DFT results

gold cluster (n = 2) on a monolayer WS2 support, lowest-energy flat-lying configuration by r2SCAN+rVV10 => shortest Au-Au distance within the cluster 2.53 Å, shortest distance to a surface S atom 2.49 Å, net Bader charge on the cluster 0.00 e, net Hirshfeld spin moment on the cluster 0.0 μB, adhesion energy against the free cluster frozen in this shape (positive if bound) 0.83 eV
nitrogen on oxygen's site in a stack of monoclinic HfO2(010) sandwiched between TiN(001) electrodes, in the m-HfO2 dielectric, 4.3 Å from the terminating plane of the electrode at interface 1, first shell of 3 Hf, density per area 9.4×10¹³ cm⁻² by DFT (r2SCAN) (remark: one site in one model; includes another atom's leaving its site; includes a wider rearrangement of the stack; another form of the defect shifts it differently; only its sign was checked against measurements) => shift of the electron barrier (positive if the effective work function rises) 0.12 eV
Si dangling bond (backed by two O and one Ge) with added F near the interface of SiO2 on Ge(001), 1.1 Å from interface 2 on the amorphous SiO2 side by hybrid DFT (HSE06) (remark: one site in one model; a nearby site is lower; a lower state of another sort isn't counted; the site was built around H, so may be tight; a lower structure may be missing; not checked against measurements) => binding energy (positive if bound) relative to a free F atom (charge 0 before and after) 6.42 eV
the reaction cyclo[CCHCH2CHCHCHCH2CH]* → cyclo[CCCH2CHCHCHCH2CH]* + H* on Rh(111) by RPBE//rev-vdW-DF2 => activation barrier from the adsorbed reactant 0.50 eV
t-phase ZrO2 (P42/nmc) with 6.25% Al (cation-site basis) and 1.56% compensating O vacancies (O-site basis), in-plane lattice fixed to the polar phase's (001) plane at -3% biaxial strain, most stable orientation of this phase, one Zr30Al2O63 special quasirandom structure by DFT (PBEsol) (remark: not checked against measurements) => mean optical permittivity 5.41
ZrO2:Y (Pca2₁, 6.25% cation-site substitution, 1.56% of O sites vacant for charge balance), (001)-oriented film, ε = -3% (biaxial), one Zr30Y2O63 special quasirandom structure, monodomain, x1 along the long cell axis, x3 along P referenced to fluorite by DFT (PBEsol) (remark: not checked against measurements) => elastic constant C11 424 GPa, elastic constant C22 364 GPa, elastic constant C33 404 GPa, elastic constant C23 153 GPa, elastic constant C13 146 GPa, elastic constant C12 212 GPa
adsorbate-free W(110), C atom (bonded to 3 C and Ru; one of 2 alike) of intact adsorbed tricarbonyl(2,3-dimethylbutadiene)ruthenium, coverage = 0.88/nm2 by PBEsol ΔSCF on r2SCAN+rVV10 geometries (remark: not checked against measurements; at best metastable, as a reacted form is lower; a charge-transfer final state, so the main line may lie higher) => core-level C 1s binding-energy shift (relative to C bonded to 3 C and Ru in gaseous Ru(dmbd)(CO)3, after adding the adsorbate-free surface's work function) -1.14 eV
GaAs (gallium arsenide) (space group No. 216), ordered Be-for-Ga substitution (1 per 8 Ga sites), cell formula Ga7BeAs8, SG F-43m, charge 0, tensile axis [111], other σij = 0 by DFT (r2SCAN) => transverse strain (along [1-10], at 1% tensile strain) -0.2 %, transverse strain (along [1-10], at 2.5% tensile strain) -0.5 %, transverse strain (along [1-10], at 5% tensile strain) -1.0 %, transverse strain (along [1-10], at 7.5% tensile strain) -1.4 %, transverse strain (along [1-10], at 10% tensile strain) -1.6 %, transverse strain (along [1-10], at 12.5% tensile strain) -1.8 %
fragmentation of gaseous CO(OH)2 into HOCO and OH⁻ upon electron capture, parent molecule: carbonic acid by B2GP-PLYP-D3(BJ)//ωB97X-D3(BJ) (remark: not checked against measurements) => thermochemical threshold energy at 0 K 2.97 eV
wurtzite Al0.67Sc0.33N alloyed with Ga at 25% of the cation sites, relaxed lattice parameters and positions (zero stress), one Al20Sc16Ga12N48 SQS, no configurational averaging by DFT (PBEsol) => lattice constant a 3.276 Å, lattice constant c 5.072 Å
N on O's site in amorphous In-Ga-Zn oxide (In:Ga:Zn = 1:1:4), at an O site originally bonded to Zn at 1.99 Å, Zn at 2.03 Å, Zn at 2.04 Å, Zn at 2.09 Å by hybrid DFT (HSE06) (remark: a learned potential made the glass; not checked against measurements, and a related check on crystals missed; the RPA puts such levels lower in energy; one site in one model) => transition level below conduction band (+1/-1) 1.00 eV
amorphous phase of In-Ga-Zn-O with 2:1:1 cation stoichiometry, Ga atom (bonded to 4 O; 3.12 Å from the defect) at interstitial H (charge -1; as H on metal; nearest metals Ga at 1.7 Å, Ga at 1.7 Å, Ga at 2.8 Å, Ga at 3.1 Å and Zn at 3.3 Å) by DFT (r2SCAN) (remark: such values missed their lab check; a learned potential made the glass; usually not the lowest form at this charge; the sign means little, as η is near 1) => quadrupole coupling C_Q of ⁷¹Ga 17.7 MHz, field-gradient asymmetry η 0.94
reaction WOCl4* + Si* → WOCl3* + SiCl* on Si-terminated tetragonal WSi2(112) by harmonic transition-state theory on r2SCAN+rVV10//rev-vdW-DF2 (remark: the same calculation in rev-vdW-DF2 missed its lab check on barriers; the surface itself rearranges; the saddle has no imaginary mode on a rigid slab; the barrier may be far too high, as the path may not begin at the reactant's lowest pose) => log10 of the backward rate constant in s⁻¹ (300 °C, per site at unit coverages) 1.3
breakup of the free negative ion InCl3(CO)⁻ into InCl2(CO) and Cl⁻ fragments by ωB97M-V//ωB97X-D3(BJ) (remark: not checked against measurements; the ion is at best metastable) => dissociation energy at 0 K 2.24 eV
gaseous Nb(NtBu)(NEt2)3, name: (tert-butylimido)tris(diethylamido)niobium (TBTDEN) by binary-encounter-Bethe (BEB) theory on Hartree-Fock orbitals with an ωB97M-V threshold (remark: not checked against measurements; Hartree-Fock's electronic state may differ from DFT's) => electron-impact ionization rate coefficient (Maxwellian electrons, kT = 2 eV) 1.5e-15 m³/s, electron-impact ionization rate coefficient (Maxwellian electrons, kT = 3 eV) 1.1e-14 m³/s, electron-impact ionization rate coefficient (Maxwellian electrons, kT = 5 eV) 6.8e-14 m³/s, electron-impact ionization rate coefficient (Maxwellian electrons, kT = 10 eV) 3.6e-13 m³/s
perovskite SrTiO3 supercell of 4 formula units with 2 Ti replaced by Er and 1 O removed, lowest-energy configuration found, zero stress, space group Pm, pseudocubic axes a ≤ b ≤ c, single-domain response at 0 K and constant strain by DFT (PBEsol) (remark: the same calculation in r2SCAN+rVV10 missed its lab check; omits the quantum motion that keeps real SrTiO3 non-polar) => lowest principal static permittivity 17.5, middle principal static permittivity 20.5, highest principal static permittivity 28.5
RuCl2⁻ formation by electron attachment to gas-phase RuFCl2 with loss of a neutral fluorine atom by r2SCAN-D4//ωB97X-D3(BJ) (remark: not checked against measurements) => thermochemical threshold energy at 0 K 1.23 eV
an isolated pair of neutral Si atoms, lowest electronic state found, head-on collision, by centre-of-mass energy by scalar-relativistic ωB97M-V (remark: not checked against measurements) => distance of closest approach (at 1 eV) 1.632 Å, distance of closest approach (at 3 eV) 1.549 Å, distance of closest approach (at 10 eV) 1.377 Å, distance of closest approach (at 30 eV) 1.136 Å, distance of closest approach (at 100 eV) 0.834 Å, distance of closest approach (at 300 eV) 0.606 Å
dissociation of MoOI3* into MoI3* and O* on Si-terminated hexagonal MoSi2(10-11) by optB88-vdW//rev-vdW-DF2 (remark: the same calculation in rev-vdW-DF2 missed its lab check; the surface itself rearranges; the saddle has no imaginary mode on a rigid slab) => activation barrier from the adsorbed reactant 0.74 eV
H-terminated Ge(100)-(2×1), one H per surface dimer atom, reaction Ge-H* + BCl3 → Ge-Cl* + BHCl2, 1.28 nm² periodic slab model by r2SCAN+rVV10 (remark: not checked against measurements) => reaction energy (from the separated reactants to the adsorbed products) -0.36 eV, reaction energy (from the separated reactants to the separated products) -0.07 eV, desorption energy of the gaseous product 0.29 eV
H-terminated Si(100)-(2×1), one H per surface dimer atom, reaction Si-H* + HfCl4 → Si-Cl* + HfHCl3, 1.18 nm² periodic slab model by r2SCAN+rVV10 => length of the new Si-Cl bond in the product 2.08 Å
TiCl2 (titanium dichloride) (space group No. 160) by rev-vdW-DF2 => volume 19.1 Å³/atom
reaction Ru(cymene)(chd)* → Ru(cyclo[CH2CHCHCHCHCH])(cymene)* + H* on Ru(0001) precovered with 3.8 NH per nm², 1.59 nm² cell, chd: 1,3-cyclohexadiene, cymene: p-cymene by optB88-vdW//rev-vdW-DF2 (remark: the same calculation in rev-vdW-DF2 missed its lab check on clean surfaces' barriers; it binds differently on the clean surface) => energy of the transition state less that on the clean surface, both relative to the gas 0.82 eV
clean Si(001)-(2×1) with a single substitutional C in the top layer, at the nearest equivalent site not directly bonded to the reaction site, reaction GeH4(g) → GeH3* + H* (dissociative adsorption) at the two atoms of one dimer (bare Si and bare Si), 2.36 nm² simulation cell by RPBE//r2SCAN+rVV10 (remark: r2SCAN+rVV10 missed its lab check on barriers) => activation barrier (from the adsorbed state) 0.30 eV, transition-state energy (relative to the separated reactants) 0.25 eV, reverse barrier 2.09 eV